ωB97X-D3(BJ) (ωB97X-V for some structures) gives the gas-phase reaction WCl5 + Si(NH2)4 → W(NHSi(NH2)3)Cl4 + HCl (second reactant: a molecular model of an amino group; surface modeled: silicon nitride) (remark: another of the model's groups binds in the highest saddle, which may lie too low) a transition-state entropy at 298 K and 1 bar (relative to the separated reactants, doublet path, step 2 of 2) of -191.6 J/(mol K) and a zero-point contribution to the transition-state enthalpy (relative to the separated reactants, doublet path, step 2 of 2) of 7.0 kJ/mol.
ωB97X-D3(BJ) gives the gas-phase ligand exchange MoH2Cp2 + AlCl3 → MoH2CpCl + AlCpCl2 an entropy of the singlet transition state for step 1 of 2 relative to the separated reactants at 298 K and 1 bar of -183.9 J/(mol K) and a ZPE correction to the TS enthalpy relative to the isolated reactants (singlet surface, step 1 of 2) of 3.3 kJ/mol.
ωB97X-D3(BJ) predicts that the gas-phase ligand exchange ScCp3 + Al(CH3)3 → Sc(CH3)Cp2 + Al(CH3)2Cp has an entropy of the singlet transition state for step 1 of 2 relative to the separated reactants at 298 K and 1 bar of -176.1 J/(mol K) and a ZPE correction to the TS enthalpy relative to the isolated reactants (singlet surface, step 1 of 2) of 6.0 kJ/mol.
ωB97X-D3(BJ) gives the metathesis reaction MoOCl4 + Al(CH3)3 → MoO(CH3)Cl3 + Al(CH3)2Cl in the gas phase an entropy of the singlet transition state for step 1 of 2 relative to the separated reactants at 298 K and 1 bar of -191.8 J/(mol K) and a ZPE correction to the TS enthalpy relative to the isolated reactants (singlet surface, step 1 of 2) of 8.4 kJ/mol.
ωB97X-D3(BJ) gives the metathesis reaction WOCl4 + Al(CH3)3 → WO(CH3)Cl3 + Al(CH3)2Cl in the gas phase an entropy of the singlet transition state for step 1 of 2 relative to the separated reactants at 298 K and 1 bar of -191.6 J/(mol K) and a ZPE correction to the TS enthalpy relative to the isolated reactants (singlet surface, step 1 of 2) of 8.6 kJ/mol.
ωB97X-D3(BJ) gives the metathesis reaction RhCl(PF3)2 + SiH2Cl2 → RhH(PF3)2 + SiHCl3 in the gas phase an entropy of the singlet transition state for step 1 of 2 relative to the separated reactants at 298 K and 1 bar of -183.9 J/(mol K) and a ZPE correction to the TS enthalpy relative to the isolated reactants (singlet surface, step 1 of 2) of 3.8 kJ/mol.
ωB97X-D3(BJ) predicts that the gas-phase oxidative addition Rh(EtCp) + SiH2Cl2 → Rh(SiH2Cl)(EtCp)Cl has an entropy of the singlet transition state for step 2 of 2 relative to the separated reactants at 298 K and 1 bar of -205.7 J/(mol K) and a ZPE correction to the TS enthalpy relative to the isolated reactants (singlet surface, step 2 of 2) of 4.3 kJ/mol.
ωB97X-D3(BJ) gives the gas-phase ligand exchange RhCp(CO)2 + AlCl3 → RhCl(CO)2 + AlCpCl2 an entropy of the singlet transition state for step 1 of 2 relative to the separated reactants at 298 K and 1 bar of -186.0 J/(mol K) and a ZPE correction to the TS enthalpy relative to the isolated reactants (singlet surface, step 1 of 2) of -0.2 kJ/mol.
ωB97X-D3(BJ) predicts that the gas-phase reaction Al(CH3CH(CH3)O)(CH3)2 + cyclo[OSiH2OSiH2OSiH2OSiH2] → Al(OSiH2OSiH2OSiH2OSiH2OCH(CH3)2)(CH3)2 (second reactant: a molecular model of a siloxane ring of four Si; surface modeled: silica) has an entropy of the singlet transition state for step 2 of 2 relative to the separated reactants at 298 K and 1 bar of -239.6 J/(mol K) and a ZPE correction to the TS enthalpy relative to the isolated reactants (singlet surface, step 2 of 2) of 9.2 kJ/mol.
ωB97X-D3(BJ) gives the gas-phase reaction HfCpCl3 + HOSiH2OSiH2OH → Hf(OSiH2OSiH2OH)Cl3 + CpH (path: direct proton transfer from the second OH; second reactant: a molecular model of a pair of neighbouring silanols; surface modeled: silica) an entropy of the singlet transition state for step 2 of 2 relative to the separated reactants at 298 K and 1 bar of -225.8 J/(mol K) and a ZPE correction to the TS enthalpy relative to the isolated reactants (singlet surface, step 2 of 2) of -3.7 kJ/mol.
ωB97X-D3(BJ) predicts that the gas-phase ligand exchange Ir(C2H4)2Cp + AlCl3 → Ir(C2H4)2Cl + AlCpCl2 has an entropy of the singlet transition state for step 1 of 2 relative to the separated reactants at 298 K and 1 bar of -196.7 J/(mol K) and a ZPE correction to the TS enthalpy relative to the isolated reactants (singlet surface, step 1 of 2) of 2.7 kJ/mol.
ωB97X-D3(BJ) gives the gas-phase oxidative addition RhH(CO)3 + H2 → RhH3(CO)3 an entropy of the singlet transition state for step 1 of 2 relative to the separated reactants at 298 K and 1 bar of -86.6 J/(mol K) and a ZPE correction to the TS enthalpy relative to the isolated reactants (singlet surface, step 1 of 2) of 3.6 kJ/mol.
ωB97X-D3(BJ) gives the oxidative addition IrCl3(g) + SiH4(g) → IrH(SiH3)Cl3(g) (remark: spin-contaminated) an entropy of the singlet transition state for step 2 of 2 relative to the separated reactants at 298 K and 1 bar of -155.3 J/(mol K) and a ZPE correction to the TS enthalpy relative to the isolated reactants (singlet surface, step 2 of 2) of 8.8 kJ/mol.
ωB97X-D3(BJ) gives the metathesis reaction MoOF4 + AlH3 → MoH(O)F3 + AlH2F in the gas phase an entropy of the singlet transition state for step 2 of 2 relative to the separated reactants at 298 K and 1 bar of -141.2 J/(mol K) and a ZPE correction to the TS enthalpy relative to the isolated reactants (singlet surface, step 2 of 2) of 11.5 kJ/mol.
ωB97X-D3(BJ) predicts that the metathesis reaction TiBr4 + Zn(C2H5)2 → Ti(C2H5)Br3 + Zn(C2H5)Br in the gas phase has a transition-state entropy at 298 K and 1 bar (relative to the separated reactants, singlet path) of -185.4 J/(mol K) and a zero-point contribution to the transition-state enthalpy (relative to the separated reactants, singlet path) of 2.5 kJ/mol.
ωB97X-D3(BJ) gives the gas-phase insertion pathway from RhH(CO)4 + SiH2 to Rh(SiH3)(CO)4 an entropy of the singlet transition state for step 2 of 2 relative to the separated reactants at 298 K and 1 bar of -146.3 J/(mol K) and a ZPE correction to the TS enthalpy relative to the isolated reactants (singlet surface, step 2 of 2) of 4.4 kJ/mol.
ωB97X-D3(BJ) gives the gas-phase reaction Hf(CH3O)(MeCp)2(CH3) + cyclo[NHSiH2NHSiH2] → Hf(NHSiH2NHSiH2OCH3)(MeCp)2(CH3) (second reactant: a molecular model of a silazane ring of two Si; surface modeled: silicon nitride) (remark: a structure keeps a stray imaginary mode) an entropy of the singlet transition state for step 1 of 2 relative to the separated reactants at 298 K and 1 bar of -202.6 J/(mol K) and a ZPE correction to the TS enthalpy relative to the isolated reactants (singlet surface, step 1 of 2) of 9.1 kJ/mol.
ωB97X-D3(BJ) gives the gas-phase ligand exchange Rh(hfac)(CO)2 + AlH3 → RhH(CO)2 + AlH2(hfac) (hfac: hexafluoroacetylacetonate) an entropy of the singlet transition state for step 2 of 2 relative to the separated reactants at 298 K and 1 bar of -152.9 J/(mol K) and a ZPE correction to the TS enthalpy relative to the isolated reactants (singlet surface, step 2 of 2) of 10.9 kJ/mol.
ωB97X-D3(BJ) gives the gas-phase reaction C6H5NH2 + SiCl(OSiH3)3 → HCl + Si(OSiH3)3(NHC6H5) (second reactant: a molecular model of a chloride; surface modeled: silica) an entropy of the singlet transition state for step 1 of 2 relative to the separated reactants at 298 K and 1 bar of -241.1 J/(mol K) and a ZPE correction to the TS enthalpy relative to the isolated reactants (singlet surface, step 1 of 2) of 13.1 kJ/mol.
ωB97X-D3(BJ) predicts that the gas-phase addition MoOF4 + BCl3 → Mo(BCl2O)ClF4 has an entropy of the singlet transition state for step 1 of 2 relative to the separated reactants at 298 K and 1 bar of -162.5 J/(mol K) and a ZPE correction to the TS enthalpy relative to the isolated reactants (singlet surface, step 1 of 2) of 1.1 kJ/mol.
ωB97X-D3(BJ) predicts that the gas-phase ligand exchange WH2Cp2 + Zn(C2H5)2 → WH(C2H5)Cp2 + ZnH(C2H5) has a transition-state entropy at 298 K and 1 bar (relative to the separated reactants, singlet path) of -194.7 J/(mol K) and a zero-point contribution to the transition-state enthalpy (relative to the separated reactants, singlet path) of 3.0 kJ/mol.
ωB97X-D3(BJ) gives the metathesis reaction TiF4 + Al(C2H5)3 → Ti(C2H5)F3 + Al(C2H5)2F in the gas phase an entropy of the singlet transition state for step 2 of 2 relative to the separated reactants at 298 K and 1 bar of -174.1 J/(mol K) and a ZPE correction to the TS enthalpy relative to the isolated reactants (singlet surface, step 2 of 2) of 6.2 kJ/mol.
ωB97X-D3(BJ) gives the metathesis reaction IrF6 + BH3 → IrHF5 + BH2F in the gas phase a transition-state entropy at 298 K and 1 bar (relative to the separated reactants, quartet path, step 2 of 2) of -115.9 J/(mol K) and a zero-point contribution to the transition-state enthalpy (relative to the separated reactants, quartet path, step 2 of 2) of -2.9 kJ/mol.
ωB97X-D3(BJ) gives the gas-phase silylation Ir(CH2CHCH2)(CO)3 + Si2H6 → Ir(SiH3)(CO)3 + SiH3CH2CHCH2 an entropy of the singlet transition state for step 2 of 2 relative to the separated reactants at 298 K and 1 bar of -168.9 J/(mol K) and a ZPE correction to the TS enthalpy relative to the isolated reactants (singlet surface, step 2 of 2) of 5.6 kJ/mol.